Computed values

Compound, Space group, System, Functional, Remark, Result
Si, Fd-3m, "Pd interstitial at the 30° Shockley partial dislocation, Burgers vector 1/6⟨112⟩, line along ⟨110⟩, glide plane (111), core structure: glide set, with its core atoms paired along the line, one defect per 15.4 Å of line", HSE06 on r2SCAN geometries, not checked against measurements, "most stable charge state (at the core, Fermi level at mid-gap) 0.00 e; most stable charge state (in the bulk, Fermi level at mid-gap) 0.00 e"
InP, F-43m, "P vacancy in the core of a perfect screw dislocation, Burgers vector 1/2⟨110⟩, line along ⟨110⟩, core structure: glide set, reconstructed with a double period, one defect per 16.7 Å of line", HSE06 on r2SCAN geometries, not checked against measurements, "most stable charge state (at the core, Fermi level at mid-gap) 1 e; most stable charge state (in the bulk, Fermi level at mid-gap) 1 e; transition level above the bulk valence band (+1/-1, at the core) 0.93 eV; transition level above the bulk valence band (+3/+1, in the bulk) 0.28 eV; transition level above the bulk valence band (+1/-1, in the bulk) 1.07 eV"
GaAs, F-43m, "Al on Ga's site at the As core of the 30° Shockley partial, Burgers vector 1/6⟨112⟩, line along ⟨110⟩, glide plane (111), core structure: glide set, with its core atoms paired along the line, one defect per 16.0 Å of line", HSE06 on r2SCAN geometries, not checked against measurements, "most stable charge state (at the core, Fermi level at mid-gap) 0.00 e; most stable charge state (in the bulk, Fermi level at mid-gap) 0.00 e"
BAs, F-43m, "B-site P in the core of the 30° B-core Shockley partial, Burgers vector 1/6⟨112⟩, line along ⟨110⟩, glide plane (111), core structure: glide set, with its core atoms paired along the line, one defect per 13.5 Å of line", HSE06 on r2SCAN geometries, not checked against measurements, "most stable charge state (at the core, Fermi level at mid-gap) 1 e; most stable charge state (in the bulk, Fermi level at mid-gap) 2 e; transition level above the bulk valence band (+2/+1, in the bulk) 1.01 eV; transition level above the bulk valence band (+1/0, in the bulk) 1.43 eV"